Calculated properties

formula	space group	system	method	remark	result
amorphous In-Ga-Zn oxide (In:Ga:Zn = 1:4:1)	-	Zn atom (bonded to 4 O; 3.17 Å from the defect) at an O vacancy holding two H (charge 0; as two H on metals; the missing O was bonded to 1 In, 1 Ga and 1 Zn; nearest metals Zn at 2.1 Å, Ga at 2.2 Å, In at 2.6 Å, Ga at 2.8 Å and Zn at 3.1 Å)	r²SCAN	such values missed their lab check; a learned potential made the glass	nuclear quadrupole coupling constant C_Q of ⁶⁷Zn 30.9 MHz; quadrupolar asymmetry 0.44
Al(Me-amd)I2 adsorbed on Al-terminated Ni2Al3(10-11)	-	Me-amd: N,N'-dimethylacetamidinate	rev-vdW-DF2	this method missed its lab check; an adsorbate has partly split; some starts fell apart, so it may be short-lived	adsorption energy ΔE_ads (exothermic negative) -2.77 eV; E_form (ref. Al(s), CH4(g), NH3(g), HI(g), H2(g)) -1.58 eV
Rh	Fm-3m	Ca on Rh's site	RPBE on r2SCAN geometries	not checked against measurements	heat of solution of Ca from bulk calcium 0.56 eV
HfZrO4	Pc	Al on Zr's site next to Si on Hf's site, polar orthorhombic phase, Hf and Zr in alternate (001) planes, charge 0, spin 1/2, about C1 symmetry, nucleus: Zr with 7 O at 2.03 to 2.33 Å, 3.58 Å from the atom with the most spin	r2SCAN on HSE06 geometries	a lower, rearranged state exists	⁹¹Zr quadrupole coupling constant C_Q -33.0 MHz; Voronoi spin population of the atom -0.002 electrons
m-ZrO2	-	N–Y defect pair (N_O–Y_Zr), charge +3, spin 1/2, on the O site with 3 Zr at a mean 2.09 Å, about C1 symmetry, nucleus: O with 1 N at 1.36 Å and 3 Zr at 2.26 to 2.41 Å, 1.36 Å from the atom with the most spin	r2SCAN on HSE06 geometries	in a test radical the isotropic part was over 25% off the all-electron value	isotropic ¹⁷O hyperfine constant A_iso -21.1 MHz; axial component of the ¹⁷O hyperfine tensor, (A∥ − A_iso)/2 -22.3 MHz
amorphous oxide of Ga and Zn in the atomic ratio 2:1	-	O vacancy holding one H (charge 0; as H on metal; the missing O was bonded to 2 Ga and 2 Zn; nearest metals Ga at 1.8 Å, Ga at 2.0 Å, Zn at 2.1 Å, Zn at 2.7 Å and Zn at 2.8 Å)	HSE06 on r2SCAN geometries	not checked against measurements; a learned potential made the glass; this form is never the stable one in HSE06	standard deviation of the full EPR spectrum due to In, Ga and H hyperfine splittings 120.2 mT; rms width of the whole ESR spectrum from In, Ga and H hyperfine coupling with the dominant nucleus omitted 9.4 mT; spin-density participation ratio normalised to a cell of about 170 atoms 0.026
a free-standing (-111) film of 6 cation layers cut from monoclinic (P21/c) HfO2	-	with 2 H2O taken up on each face, doped with 1 Si for Hf per 44 Å² cell, dopants in the middle layers	PBEsol on r2SCAN+rVV10 geometries	not checked against measurements; sensitive to the arrangement of H	absolute value of the change in the vacuum potential jump on dopant incorporation 0.06 eV
interstitial H near the SiO2/4H-SiC interfaces on both polar faces	-	3.1 Å from interface 2 on the amorphous SiO2 side, C face (000-1) of 4H-SiC, q = +1: 1 O bonds, q = -1: 1 O bonds	HSE06	one site in one model; its rebonding leaves an atom further out short of a bond; the H stays a proton, with its electrons on the stack's own atoms; this method missed its lab check	fixed-geometry +1 → 0 level above the valence-band edge of 4H-SiC 0.58 eV; relaxation energy after the vertical transition from charge +1 to 0 0.40 eV; ΔQ (+1/0) 1.3 amu^½ Å
amorphous In-Zn oxide (In:Zn = 5:1)	-	In atom (bonded to 6 O at 2.11 to 2.29 Å), defect-free, quenched sample 6	HSE06 on r2SCAN geometries	such values missed their lab check, which had only other elements; a learned potential made the glass	QCC C_Q for In-115 -201 MHz
N2H4(ad) → 2 NH2(ad) on Ru(0001) (CH2CHCH2 precoverage: 2.9 nm⁻²)	-	slab cell with a surface area of 1.02 nm²	harmonic transition-state theory on RPBE//rev-vdW-DF2	-	log₁₀ of the forward rate constant k_f (s⁻¹) at 200 °C 8.3; log₁₀ of the forward rate constant k_f (s⁻¹) at 300 °C 9.1; log₁₀ of the forward rate constant k_f (s⁻¹) at 400 °C 9.7; log10 of the reverse reaction rate per site in s⁻¹ at unit coverages and 300 °C -6.7
ordered Mg0.5Zn0.5O	No. 26	Nb substitutional on Mg (Nb_Mg), alloy with an ordered atomic arrangement	HSE06	a less sure level; may be too deep; less sure for a partly filled d or f shell; the host's gap may be too narrow	E(2+/1+) - E_VBM 3.56 eV; E_CBM - E(2+/1+) 0.31 eV
a-Ga2O3	-	nearest metal to an H on metal at interstitial H (charge -1)	HSE06 on r2SCAN geometries	such values missed their lab check; a learned potential made the glass; some sites aren't minima in HSE06; some sites include a lasting rearrangement of the glass; most sites probably have a lower form	mean absolute quadrupolar coupling constant C_Q (e²qQ/h) of ⁷¹Ga over the 3 sites with 5 O and 1 H neighbours 23.0 MHz
a-Al2O3 with OH coverage of 7.2 nm⁻²	-	intact adsorbed Hf(NEt2)4, 0.45 nm⁻² coverage	r2SCAN on r2SCAN+rVV10 geometries	one small patch, and a learned potential made the glass; the surface is metastable, as it has a lower form; at best metastable, as a reacted form is lower	vacuum level (VL) shift due to the adsorbate, referenced to the adsorbate-free surface 0.24 eV
RhSi	No. 198	B20 structure, loaded in tension along [111] under uniaxial stress	r²SCAN	this method missed its lab check	ideal tensile strength (first maximum of the true stress) 19.6 GPa; σ_ideal/E 0.072
hexagonal La2O3	P-3m1	Hf on La's site next to Zr on La's site, charge +1, spin 1/2, about Cs symmetry, nucleus: La with 7 O at 2.39 to 2.83 Å, 5.09 Å from the atom with the most spin	r2SCAN on HSE06 geometries	this charge is never the stable one; the isotropic part lacks core polarization	¹³⁹La isotropic hyperfine coupling constant -11.1 MHz; lanthanum-139 axial hyperfine parameter b (with A∥ = a + 2b) 2.49 MHz
C	No. 227	substitutional Se (Se_C), spin magnetic moments of 0 and 1 μB in charge states 0 and -1, respectively, metastable in charge state 0	DD-r2SCAN	such barriers missed their lab check, and real ones can be far lower	classical barrier to electron trapping by the defect in charge state 0, from configuration-coordinate curves 0.01 eV; non-radiative electron-capture barrier by Marcus theory, starting from charge state 0 0.00 eV
aqueous-phase acid hydrolysis by H3O⁺ of the Si–O linkage in titanium silicate modeled as the cluster Si(OH)3-OTi(OH)3	-	extra explicit waters: 3, etchant: 1 M, mechanism: associative, path: alternative to the lowest found	LC-ωPBE-D3(BJ)/SMD//B3LYP-D4	this method missed its lab check; the metal has fewer neighbors than in many solids, so may react far more easily than its film; the metal may hold too few waters; forms with a further bridge, which can be much lower, were left out	Δ‡G at 25 °C (greatest increase from the reactants or any preceding local minimum) 57.4 kJ mol⁻¹
amorphous oxide of In and Ga in the atomic ratio 3:1	-	O atom (bonded to 3 In and 1 Ga; 3.27 Å from the defect) at an O vacancy holding one H (charge +1; as H on metal; the missing O was bonded to 4 In; nearest metals In at 2.0 Å, In at 2.2 Å, In at 2.4 Å, In at 2.6 Å and In at 3.3 Å)	HSE06 on r2SCAN geometries	such values missed their lab check; a learned potential made the glass	oxygen-17 quadrupolar coupling C_Q 1.36 MHz
cubic Y2O3	-	Sb substitutional on Y (Sb_Y), 6-coordinate Y site, mean Y–O bond length 2.28 Å, spin-only moments 0 μB (charge -2) and 1 μB (charge -3)	HSE06	it has rearranged away from the named sites; one charge is never the lowest (negative U); one vibration describes it poorly; from an extrapolated curve; such barriers missed their lab check, and real ones can be far lower	non-radiative electron-capture barrier by Marcus theory, starting from charge state -2 0.38 eV
amorphous Ru50Zr50 with one Zr atom replaced by Ag	-	averaged over sites	RPBE on r2SCAN geometries	not checked against measurements; a learned potential made the glass; some hops end in hardly any well; only 1 site gave a value; sites were chosen for an easy hop of the host's atom	migration barrier into a neighboring Zr vacancy 0.29 eV
alpha-quartz GeO2	P3121	Al on Ge's site next to a vacancy of O, charge 0, spin 1/2, about C1 symmetry, nucleus: O with 2 Ge at 1.74 to 1.76 Å, 1.76 Å from the atom with the most spin	HSE06	-	PAW-sphere p spin population of the atom 0.056 electrons
amorphous HfO2 on amorphous InGa3Zn2O8	-	added F atom (bonded to 2 Ga at 1.93 to 1.99 Å with an angle of 102°; 2.2 Å into the amorphous InGa3Zn2O8 from the interface) at an O vacancy with added 2 F (charge 0; 2.4 Å into the amorphous InGa3Zn2O8 from the interface) in a stack	PBEsol ΔSCF on HSE06 geometries	atoms' shifts narrowly missed their lab check; one small model of the interface	F 1s core-level binding energy referenced to the a-InGa3Zn2O8 VBM (calibrated against one experimental line) 683.35 eV
the reaction Mo(N(CH3)2)4* → Mo(N(CH3)2)3* + N(CH3)2* on Si-terminated tetragonal MoSi2(112) precovered with 3.6 N(CH3)2 per nm²	-	1.65 nm² cell	rev-vdW-DF2	-	d_TS(Mo-N), breaking bond 2.81 angstrom; imaginary frequency of the transition state (magnitude, rigid slab) 54 cm⁻¹; net Bader charge on the adsorbate in the activated complex -0.32 e; zero-point energy contribution to the forward activation barrier -0.03 eV
amorphous In-Ga oxide (In:Ga = 1:2)	-	O atom (neighbours Ga at 1.84 Å (which has 5 O), Ga at 1.88 Å (5 O), In at 2.04 Å (5 O)), defect-free, quenched sample 1, 1 eV broadening, energy scale calibrated to ZnO's measured peak	r2SCAN with half a core hole	not checked against measurements; a learned potential made the glass	cross section at the 1st of 3 maxima in the O K-edge NEXAFS spectrum 0.56 Mb; O K-edge XAS intensity at the top of peak 2 of 3 (as a cross section) 1.43 Mb; σ_abs at the 3rd of 3 O K-edge peaks 0.43 Mb
F/Mo(100) at a coverage of 5.1 atoms/nm²	-	recoil ejection of MoF from the surface, kick along the outward normal to the group MoF as a whole with ligands that it shared with its neighbours, which has 9 Mo-Mo and 1 F-Mo bonds to the surface and whose Mo lies 1.48 Å below the highest atom, 0.79 nm² cell at 0 K	r²SCAN	-	mean length of its Mo-Mo bonds to the surface before the kick 2.91 angstrom; pre-recoil F–Mo bond distance between the kicked species and the surface 2.14 angstrom; d_Mo–F (intragroup, before kick) 2.14 angstrom; group Bader charge q_Bader before recoil -0.45 e; Bader charge on the kicked Mo atom before the kick 0.24 e; mean Bader charge on the bonded Mo neighbors before the kick 0.14 e
the aqueous conversion of [Hf(C7H3NO4)(OH)2(H2O)2] (pentagonal bipyramidal, singlet, ligand bound by 2 carboxyl O and 1 ring N) to [Hf(C7H3NO4)(OH)2(H2O)3] (dodecahedral, singlet, ligand bound by 2 carboxyl O and 1 ring N)	-	balanced by liquid water; ligand, in any protonation state: dipicolinate	r2SCAN-D4/SMD//B3LYP-D4 with no outer waters	not checked against measurements	standard Gibbs free energy change at 25 °C 19.5 kJ mol⁻¹
Si–Si oxidation reaction between the HO2⁻ anion and the SiH(SiH3)2–SiH3 molecular cluster model of silicon in water	-	additional explicit waters: none, etchant: 1 mol/L, oxidation mechanism: stepwise	ωB97M-V/C-PCM//B3LYP-D4	this method missed its lab check; the change with temperature is unreliable; with so few waters the barrier may be far off	base-10 logarithm of the per-bond Eyring rate in s⁻¹ at 80 °C and an etchant concentration of 1 mol L⁻¹ 7.7
FeCl2(10-14) surface	-	reaction Fe* + 2 Cl* + en(g) → Fe vacancy + FeCl2(en)(g) (en = ethylenediamine) at a top Fe atom (originally bonded to 5 Cl), 1.50 nm² slab cell	HSE06-D3(BJ)//r2SCAN+rVV10	not checked against measurements; includes a rearrangement of the surface; the vacancy's form may be peculiar to r2SCAN+rVV10	net reaction energy per atom removed 1.48 eV
aqueous oxidation of the Si-Si bond of SiF-Si at a corner of a ten-atom cage cut from silicon and capped with H, as on a (111) face (a cluster model of silicon) by peracetic acid with HF	-	3 extra waters included explicitly, relative to the preassociated etchant at 1 M, multistep oxidation path	ωB97M-V/SMD//B3LYP-D4	this method missed its lab check	free energy of the pre-reaction complex with respect to the isolated reactants at 25 °C 23.9 kJ mol⁻¹; G(TS1) − ΣG(isolated reactants) at 25 °C (Si–O bond formation and 3 H transfers) 72.1 kJ mol⁻¹; Gibbs energy of the addition intermediate at 25 °C measured from the isolated reactants 65.7 kJ mol⁻¹; Gibbs free energy of TS2 (Si–O bond formation, Si–Si and O–O bond cleavage, 2 H transfers) relative to the separated reactants at 25 °C 85.7 kJ mol⁻¹; Gibbs free energy of the product complex relative to the separated reactants at 25 °C -482.2 kJ mol⁻¹
alpha-quartz SiO2	No. 154	C–Ge defect pair (C_Si–Ge_Si), net magnetization 1 μB (q = +1), 0 μB (q = 0)	HSE06	one vibration describes it poorly; such values missed their lab check	effective phonon energy ħΩ in charge state +1, along the +1/0 configuration coordinate 27 meV; S_HR in charge state 0, from the geometry of charge state +1 41; effective phonon energy ħΩ in charge state 0, along the +1/0 configuration coordinate 69 meV; luminescence band width at 0 K for capture of an electron by the defect with charge +1 0.55 eV
HfN	Fm-3m	free-standing 0.9 nm thick (100) film, 4 atomic layers, 300 K, current along [011]	PBEsol + non-self-consistent spin-orbit coupling on rescaled r2SCAN geometries	not checked against measurements	ballistic Landauer conductance per unit width at μ − E_F = -0.2 eV 10.6 G₀/nm; ballistic Landauer conductance per unit width at μ − E_F = -0.1 eV 11.5 G₀/nm; ballistic Landauer conductance per unit width at μ − E_F = +0.1 eV 12.8 G₀/nm; ballistic Landauer conductance per unit width at μ − E_F = +0.2 eV 13.9 G₀/nm
ordered Ga0.75Al0.25P	No. 215	B substitutional on Al (B_Al), ordered alloy, under the most favorable growth conditions for the defect, Δμ_B = -0.26 eV and Δμ_Al = -0.79 eV relative to the elemental phases	r2SCAN with HSE06 band edges	not checked against measurements	defect formation energy at the valence band maximum (q = 0) 1.22 eV; defect formation energy with E_F halfway between the VBM and CBM 1.22 eV